Calculated properties

Crystal  Symmetry  Theory  Remark  Formation enthalpy [eV per atom]  experiment
RhGa4  P-421c  BLYP  doubtful: it includes the strain energy of another functional's geometry  -0.1  -
As3 Cr1 Mo1 P1  Cm  PET-OMat-S (machine-learned potential)  -  -0.2  -
Al1 Ga3 S1 Se1 Te2  Cm  r2SCAN+D3(BJ)  doubtful: it includes the strain energy of another functional's geometry  -0.6  -
Ge1 Ir1 Mn1 Ru1  F-43m  PET-OMat-S (machine-learned potential)  -  -0.3  -
Nb1 Pd1 Si1  P-62m  mBEEF  doubtful: it includes the strain energy of another functional's geometry  -0.7  -
B4 Ru1 W1  P-6m2  PBEsol  -  -0.3  -
Al5 Cu1 Ni1 Ru3  Pm  LDA  doubtful: it includes the strain energy of another functional's geometry  -0.6  -
Y2AuZn  Fm-3m  PET-MAD-S 1.6 (machine-learned potential)  -  -0.7  -
Sc2W2C3  C2/m  vdW-DF3-opt1  doubtful: it includes the strain energy of another functional's geometry  -0.5  -
Mg6PtAg2  P-3m1  SevenNet-l3i5 (machine-learned potential)  -  -0.3  -
Ag2 Al1 Cu1 Sn1  Fmm2  rVV10  -  0.1  -
Hf1 S8 Sn2 Zr1  I-4m2  r²SCAN  -  -1.0  -
triclinic CuWO4  P-1  HSE06  not the ground state  -1.7  formation enthalpy -1105 kJ/mol (298 K)
Hg1 S1 Sn1  P3m1  r²SCAN  -  -0.2  -
O6 Sr2 W1 Zn1  I4/m  r²SCAN  -  -2.7  -
Ca4 Cu3 Ni1 Si8  C2/m  PET-OMat-S (machine-learned potential)  -  -0.3  -